First-principles data

bixbyite Y2O3(111) fluorinated to 3.1 bridge-bonded F atoms nm⁻², surface Y atom (bonded to 5 O, and to 2 O of the adsorbate; 1.4 Å below the adsorbate-free surface's top heavy atom) beside reacted acetylacetone (enol) (split into C5H7O2 (on Y) and H (on O)), 0.52 nm⁻² coverage / PBEsol ΔSCF on r2SCAN+rVV10 geometries (remark: its lab check passed, but had no case like this; its calibration, in a metal, may not carry over; other products may be lower; less sure for a transition metal in a compound) / core-level Y 3d5/2 binding energy (from the vacuum level of the adsorbate-free surface, calibrated to one measured line): 161.29 eV
α-cristobalite SiO2(101) surface with 4.9 single silanol groups per nm², Y atom (in C10H10Y; bonded to 10 C, and to 2 O of the surface) of the adsorbed product of the step O-H* + YCp3 → O-Y(C5H5)2* + CpH, 0.61 nm⁻² coverage / PBEsol ΔSCF on r2SCAN+rVV10 geometries (remark: its lab check passed, but had no case like this; its calibration, in a metal, may not carry over; the product may have lower forms; less sure for a transition metal in a compound) / core-level Y 3d5/2 binding energy (from the vacuum level of the adsorbate-free surface, calibrated to one measured line): 162.19 eV